Simulation summary

## Li2MgPd2 in I4/mmm, species: H2 H2O
r²SCAN results
energy liberated on incorporation of H2: 1.71 eV per molecule
relative mass taken up as H2 in the first step: 0.13 %
energy liberated on incorporation of H2O: 4.95 eV per molecule
relative mass taken up as H2O in the first step: 1.8 %